Simulation summary

Compound	Symmetry	System	Method	Remark	Specific surface energy [J/m²]
Sr2LaAg6	P6/mmm	(10-10) surface, 21.3 Å film	HSE06	doubtful: it includes the strain energy of another functional's geometry	0.67
lanthanum gallium silicide La₃GaSi	#11	(010) surface, 9.7 Å film	HSEsol+SOC	doubtful: it includes the strain energy of another functional's geometry	1.01
scandium iron silicide Sc₂FeSi₂	#12	(010) surface, 3.9 Å film	PBEsol	-	2.17
magnesium titanium oxide MgTi₄O₈	#216	(001) surface, 8.4 Å film	BEEF-vdW	doubtful: it includes the strain energy of another functional's geometry	0.66
RbSbF3Br	P-1	(010) surface, 6.8 Å film	HISS	doubtful: it includes the strain energy of another functional's geometry	0.11
Sr2InReO6	P21/c	(010) surface, 11.5 Å film	HSE06	-	1.22
Rh2Pd	I4/mmm	(100) surface, 6.7 Å film	r2SCAN	-	2.31
BaGeP₂	#122	(110) surface, 10.2 Å film	PET-OMAD-S (machine-learned potential)	-	0.51
AsCa₂MgP	#36	(100) surface, 8.4 Å film	HSE06	-	1.05
LaVN2	P3121	(10-10) surface, 11.2 Å film	PBEsol	-	1.61
Ti-W-Ru compound Ti₃WRu₄	#166	(112̄0) surface, 4.3 Å film	r2SCAN	-	2.38
Zr2TaGe2	P4/mbm	(100) surface, 10.4 Å film	HSE06	doubtful: it includes the strain energy of another functional's geometry	2.57
ordered Nb₂W₀.₅Mo₂.₅	#123	(110) surface, 4.5 Å film	HSE06	doubtful: it includes the strain energy of another functional's geometry	3.02
CdN₂Si	#122	(110) surface, 10.1 Å film	HISS+SOC	doubtful: it includes the strain energy of another functional's geometry	2.04
copper manganese telluride Cu₄MnTe₄	#121	(001) surface, 5.9 Å film	PBEsol	-	0.59
Sr-Rh-Sn compound SrRh₂Sn₂	#139	(101) surface, 8.2 Å film	HSE06	doubtful: it includes the strain energy of another functional's geometry	1.15
La-Rh-Ag-In compound La₃Rh₂AgIn₃	#189	(101̄0) surface, 19.6 Å film	r2SCAN+rVV10	-	1.22
SrZnO2	Pnma	(010) surface, 6.6 Å film	PBEsol	-	0.99
ordered AgTe₀.₅S₀.₅	#36	(100) surface, 8.9 Å film	LDA	doubtful: it includes the strain energy of another functional's geometry	0.40
NaLi2LaP2	P-3m1	(11-20) surface, 8.6 Å film	PET-OMat-S+D3(BJ) (machine-learned potential)	-	1.15
FePt3Cu2	Cmmm	(010) surface, 11.7 Å film	PET-OMat-S (machine-learned potential)	-	1.91
CaRhP	I41md	(100) surface, 8.2 Å film	r2SCAN+SOC	doubtful: it includes the strain energy of another functional's geometry	1.21
Rh-Ni-Al compound RhNi₄Al₅	#123	(110) surface, 4.1 Å film	HSE06	doubtful: it includes the strain energy of another functional's geometry	1.87
ordered W₀.₆Mo₀.₄	#166	(0001) surface, 9.1 Å film	PET-MAD-S 1.6 (machine-learned potential)	-	3.69